*SiH2OC(CF3)(CHC(CF3)(O)) dissociation to *hfac + *SiH2 on Ir(211), hfac: hexafluoroacetylacetonate
functional: harmonic transition-state theory on rev-vdW-DF2
remark: this method missed its lab check on barriers
log10 of the reverse reaction rate per site in s⁻¹ at unit coverages and 300 °C: 2.1

amorphous In-Ga-Zn oxide (In:Ga:Zn = 2:2:1), Ga atom (bonded to 5 O at 1.82 to 2.10 Å), defect-free, quenched sample 7
functional: HSE06 on r2SCAN geometries
remark: such values missed their lab check; a learned potential made the glass
gallium-71 quadrupolar coupling C_Q: 13.9 MHz

amorphous HfO2 with 6.7 OH/nm², ZrCl4 adsorbed, 10 Pa gas pressure, 1.19 nm² cell
functional: transition-state theory on rev-vdW-DF2//r2SCAN+rVV10
remark: not checked against measurements; includes a surface proton's move; one patch of a glass that a learned potential made
base-10 logarithm of the equilibrium fractional coverage of the intact adsorbate at 250 °C, without reactions: 0.0

amorphous In-Ga-Zn-O (In:Ga:Zn = 2:1:1), O atom (bonded to 2 In and 2 Zn at 1.86 to 2.22 Å), quenched structure 4, no defects
functional: HSE06 on r2SCAN geometries
remark: such values missed their lab check; a learned potential made the glass
¹⁷O quadrupolar coupling constant C_Q: -2.21 MHz